Computed values

Mn2Co2Al3In in Fmmm was studied in PET-OMat-S (machine-learned potential), where its bulk modulus equals 128 GPa.
PtNiGeSi in Pmn21, orthorhombic was studied in PET-OMat-S (machine-learned potential), where its bulk modulus equals 149 GPa.
Zn6SeTe5 in P3m1 was studied in MACE-MPA-0+D3(BJ) (machine-learned potential), where its bulk modulus equals 51 GPa.
Within SevenNet-l3i5 (machine-learned potential), CsTiI2Cl in P4/mmm, tetragonal is found to have a bulk modulus of 23 GPa.
Mg2Zn3O5 in I-4m2 was studied in PBEsol, where its bulk modulus equals 135 GPa.
Cd3Hg3SeS2Te3 in Cm, monoclinic was studied in PBEsol, where its bulk modulus equals 47 GPa.
Within PET-MAD-S 1.6 (machine-learned potential), La4N3HF2 in Pm is found to have a bulk modulus of 86 GPa.
Within rigid-ion Morse (force field), SnGe2SiO8 in P-1 is found to have a bulk modulus of 270 GPa.
zinc blende SiGe was studied in LDA, where its bulk modulus equals 81 GPa.
Li2IrReO6 in R-3, rhombohedral was studied in MACE-MPA-0 (machine-learned potential), where its bulk modulus equals 152 GPa.
TlInTe5 in I-4, tetragonal was studied in PBEsol, where its bulk modulus equals 20 GPa.
Within PET-MAD-S 1.6 (machine-learned potential), Rb2CdI4 in I4/mmm, tetragonal is found to have a bulk modulus of 13 GPa.
Within AM05, K4HgAsP in R3m, rhombohedral is found to have a bulk modulus of 18 GPa.
Within PET-OMAD-S (machine-learned potential), Sn2GeSi in R3m, rhombohedral is found to have a bulk modulus of 54 GPa.
Mg4Te3S in Pm-3m, cubic was studied in PET-OMAD-S (machine-learned potential), where its bulk modulus equals 59 GPa.
Ga5PAs4 in R3m, rhombohedral was studied in PBE, where its bulk modulus equals 64 GPa.